Computed values

| Crystal | System | Functional | Remark | Adsorption energy of the intact molecule, negative when bound [eV] |
|---|---|---|---|---|
| amorphous Si3N4, surface groups: 4.3 NH2/nm² + 4.3 NH/nm² | ZrCl4 adsorbed, 1.16 nm² supercell | HSE06-D3(BJ)//r2SCAN+rVV10 | not checked against measurements; one patch of a glass that a learned potential made; the slab has a lower form | -2.35 |
| a-SiO2 slab with 4.1 surface OH per nm² | bis(tert-butylimido)bis(dimethylamido)molybdenum adsorbed on a full inhibitor layer of trimethoxy(propyl)silane (bound by Si(nPr)(OMe)3 + H* → SiC5H13O2* + CH4O; 2.8 per nm²), 1.45 nm² supercell | optB88-vdW//r2SCAN+rVV10 | not checked against measurements; one patch of a glass that a learned potential made; the slab has a lower form | -1.12 |
| Ru (0001), bare | bis(2,4-dimethylpentadienyl)ruthenium adsorbed on a full inhibitor layer of acetylacetone (enol) (bound by Hacac → C5H7O2* + ½ H2; 2.5 per nm²), 1.57 nm² supercell | optB88-vdW//r2SCAN+rVV10 | not checked against measurements | -1.01 |
| a-HfO2 slab with 6.7 surface OH per nm² | HfCl4 adsorbed on a full inhibitor layer of iodoethane (bound by EtI → C2H5* + I*; 1.7 per nm²), less one molecule per cell,, 1.19 nm² supercell | r2SCAN+rVV10 | not checked against measurements; includes a rearrangement of the surface; one patch of a glass that a learned potential made | -2.50 |
| amorphous Al2O3 with 7.2 OH per nm² | tricarbonyl(trimethylenemethane)ruthenium adsorbed on a full inhibitor layer of aniline (bound by aniline + OH* → C6H6N* + H2O; 4.5 per nm²), less one molecule per cell,, 1.11 nm² cell | r2SCAN+rVV10 | not checked against measurements; one patch of a glass that a learned potential made; the slab has a lower form | -0.52 |
| bare W(110) | tetrakis(dimethylamido)hafnium adsorbed on a full inhibitor layer of thiophene (bound by thiophene → C4H4S*; 2.7 per nm²), 1.48 nm² cell | rev-vdW-DF2//r2SCAN+rVV10 | not checked against measurements | -0.85 |
| bare TiN(100) | (2,4-dimethylpentadienyl)(ethylcyclopentadienyl)ruthenium adsorbed on a full inhibitor layer of ethanol (bound by EtOH → C2H5O* + ½ H2; 6.7 per nm²), 1.78 nm² cell | optB88-vdW//r2SCAN+rVV10 | not checked against measurements | -0.74 |